First-principles data

CoPtNi6Si8 (Pm, No. 6) | DFT-PBEsol | calculated Eg 0.00 eV
BaPbZr2O6 (P4/mmm, No. 123), +1% biaxial strain in the (001) plane | PET-OMAD-S (machine-learned potential) | volume per atom 14.6 A^3/atom
HfZr3S8 (P-4m2) | MACE-MPA-0 (machine-learned potential) | volume per atom 20.9 A^3/atom
Cs2Ba3Sr3 (R3m) | PET-OMat-S (machine-learned potential) (remark: without LO-TO splitting) | top zone-centre optical mode 70 cm⁻¹
Ag2S (silver sulfide) (Fm-3m, No. 225), on the lattice of Na2S | PBEsol+D3(BJ) (remark: doubtful) | lowest ω_opt(Γ) (< 0 if imaginary) -77.18 cm⁻¹
PdNi (Fd-3m, No. 227) | DFT (r2SCAN) | electronic DOS in a window of about ±0.4 eV centered on the Fermi energy 1.055 states/eV per atom | degree of spin polarisation around EF -67.97 % | maximum local spin moment 0.955 μ_B | energy difference ΔE with respect to the R-3m ordered configuration 33.50 meV atom⁻¹
KCdSb (P4/nmm, No. 129), +3% biaxial strain in the (001) plane | DFT (r2SCAN) | volume per atom 33.2 A^3/atom
TiSiC2 (P63mc, No. 186), -4.5% uniaxial strain along [1-100] | DFT-PBEsol | me* 0.39 m0
ordered Mg0.25Zn0.75Se0.5Te0.5 (P3m1, No. 156) | PET-OMat-S (machine-learned potential) | polycrystalline shear modulus in the Voigt-Reuss-Hill approximation 19.32 GPa | Young's modulus (Voigt–Reuss–Hill average) 50.61 GPa | single-crystal elastic constant C11 71.81 GPa | single-crystal elastic constant C12 33.13 GPa | single-crystal elastic constant C13 25.34 GPa | single-crystal elastic constant C33 87.98 GPa
ordered Ga0.625Al0.375N (P3m1, No. 156) | DFT-PBEsol | volume per atom 11.0 A^3/atom
cubic perovskite potassium lead tribromide | revPBE+D3(BJ) | polycrystalline shear modulus in the Voigt-Reuss-Hill approximation 8.75 GPa | Young's modulus (Voigt–Reuss–Hill average) 23.05 GPa | single-crystal elastic constant C11 53.13 GPa | single-crystal elastic constant C12 5.08 GPa | single-crystal elastic constant C44 3.74 GPa
Ga5AlN5P (Cm, No. 8) | SevenNet-l3i5 (machine-learned potential) | lowest ω_opt(Γ) (< 0 if imaginary) 89.24 cm⁻¹
SrFeCO2 (P4/mmm, No. 123) | WC | electronic DOS in a window of about ±0.2 eV centered on the Fermi energy 0.364 states/eV per atom | degree of spin polarisation around EF -1.02 % | maximum local spin moment 1.919 μ_B
BaSrTi2O6 (Amm2), -1.2% biaxial strain in the (001) plane | DFT (r2SCAN) (remark: without LO-TO splitting) | top zone-centre optical mode 759 cm⁻¹
GaBSb2 (P-4m2, No. 115) | DFT-PBE | calculated Eg 0.00 eV
ordered In0.5Al1.5O3 (R3, No. 146) | DFT-PBE | volume per atom 9.7 A^3/atom
YSc4InN6 (C2/m, No. 12), +2.4% biaxial strain in the (001) plane | hybrid DFT (HSE06) | calculated Eg 1.72 eV
NaLiSnMoO6 (R3, No. 146) | DFT-PBEsol | me* 0.88 m0
MnCo3 (R-3m), -1.5% biaxial strain in the (0001) plane | DFT-PBEsol | a-axis lattice constant 7.793 Å | cell length c 2.460 Å | mass density 8.921 g/cc | nearest-neighbor distance averaged over all atoms 2.395 Å | d_min(Co–first shell) 2.395 Å | longest Co–neighbour distance in the first coordination sphere 2.460 Å
ordered FeGe0.25Si0.75 (R3, No. 146) | DFT (LDA) | formation enthalpy -0.59 eV atom⁻¹
Heusler FeCo2In (Fm-3m, No. 225), +3% biaxial strain in the (001) plane | DFT-PBEsol | mass density 9.205 g/cc | nearest-neighbor distance averaged over all atoms 2.569 Å | d_min(In–first shell) 2.569 Å | longest In–neighbour distance in the first coordination sphere 2.569 Å | strain along the (001) plane normal -3.593 %
Co5Pd (R32, No. 155) | EAM (force field) | incompressibility 184 GPa
ordered TaS0.25Se1.75 (P3m1, No. 156) | DFT (r2SCAN) | calculated Eg 0.00 eV
ordered CdS0.5Se0.5 (Cm, No. 8), Cm order with 50% unlike pairs | HSE06@PBE (remark: doubtful: the k-mesh, or the interpolation on it, may be too coarse) | calculated Eg 1.64 eV